RPBE on rescaled PBEsol geometries run on NiSi₂, close-packed B-type step (triangular microfacet) on the (111) surface, fluorite structure, unreconstructed, terrace ending in a whole Si-Ni-Si layer, one layer high, from the vicinal (553) surface with terraces 14.3 Å wide, second lowest-energy edge termination in PBEsol at midway chemical potentials, whose least coordinated atom is Ni with 4 neighbours, with 1 fewer Si atom per period than the crystal and its terraces would have (remark: the same calculation in r2SCAN+rVV10 missed its lab check) finished: step formation energy per period (chemical potentials midway between the pure elements' limits) = 515 meV, step formation energy per length (chemical potentials midway between the pure elements' limits) = 133.0 meV/Å, step formation energy per period (Ni-rich, at pure Ni's chemical potential) = 281 meV, step formation energy per period (Si-rich, at pure Si's chemical potential) = 749 meV